DFT results

r2SCAN ΔSCF gives cadmium-site lead in sphalerite-type CdTe (charge 0, atom: Cd with 4 Te at 2.83 to 2.84 Å, 4.7 Å from the defect) (remark: such values missed their lab check, which had only other elements) a Cd 3d core-electron binding energy shift (ΔCEBE) relative to the pristine lattice of -0.01 eV, an initial-state contribution to the Cd 3d core-level shift relative to the perfect crystal of 0.01 eV and a final-state relaxation contribution to the Cd 3d BE shift from the perfect-lattice value of -0.02 eV.

HSE06 ΔSCF on r2SCAN geometries gives gallium-site silicon next to gallium-site cadmium in cubic GaP (charge 0, atom: Cd with 4 P at 2.49 to 2.53 Å, part of the defect) (remark: such values missed their lab check, which had only other elements; one k-point can split like atoms by about 0.3 eV) a Cd 3d core-level shift with respect to Cd_Ga in the -1 charge state of 0.35 eV.

r2SCAN ΔSCF predicts that gallium-site silicon next to gallium-site cadmium in wurtzite GaN (charge 0, atom: Cd with 4 N at 2.17 to 2.23 Å, part of the defect) (remark: such values missed their lab check, which had only other elements) has a Cd 3d core-level shift with respect to Cd_Ga in the -1 charge state of 0.51 eV, an initial-state contribution to the Cd 3d core-level shift relative to substitutional Cd on the Ga site in charge state -1 of 0.50 eV and a final-state contribution to the Cd 3d core-level shift relative to Cd on the Ga site in charge state -1 of 0.01 eV.